First-principles data

stannite-type HgCu2GeTe4 | r2SCAN+rVV10 | rigidity modulus 22 GPa | tensile modulus 59 GPa
orthorhombic Ni2BaP4 | DFT-r2SCAN | rigidity modulus 55 GPa | tensile modulus 141 GPa
Ni31Li2O32 (R-3m, #166) | r2SCAN+U | rigidity modulus 100 GPa | tensile modulus 258 GPa
Ga2Pd2Rh4Mg3Sb (I4/mmm, #139) | DFT-PBEsol | rigidity modulus 57 GPa | tensile modulus 152 GPa
W2Ag2O7 (Fd-3m, #227) | DFT-r2SCAN | rigidity modulus 109 GPa | tensile modulus 273 GPa
delta-V2LiO5 | DFT-r2SCAN | rigidity modulus 23 GPa | tensile modulus 63 GPa
Mg4KP3 (R-3m, #166) | DFT-r2SCAN | rigidity modulus 31 GPa | tensile modulus 75 GPa
ThY7N8 (P4_332, #212) | DFT-r2SCAN | rigidity modulus 120 GPa | tensile modulus 291 GPa
Pb4Al2Zr8MgN4 (Pm, #6) | DFT-PBEsol | rigidity modulus 47 GPa | tensile modulus 121 GPa
CaMg15Ge16AsN31 (P1) | DFT-r2SCAN | rigidity modulus 86 GPa | tensile modulus 216 GPa
Mo7VGe4Si12 (P4/mmm, #123) | DFT-r2SCAN | rigidity modulus 176 GPa | tensile modulus 409 GPa
Ca2SbI (R-3m, #166) | r2SCAN+rVV10 | rigidity modulus 18 GPa | tensile modulus 44 GPa
RbLaRu4As4 (P4/mmm) | DFT-r2SCAN | rigidity modulus 36 GPa | tensile modulus 92 GPa
BeSiN2 (Pmc2_1, #26) | DFT-r2SCAN | rigidity modulus 189 GPa | tensile modulus 450 GPa
Be8Zn2PoTe9 (Cm, #8) | r2SCAN+rVV10 | rigidity modulus 37 GPa | tensile modulus 92 GPa
CuLa3O6 (P2/m, #10) | r2SCAN+U+rVV10 | rigidity modulus 57 GPa | tensile modulus 149 GPa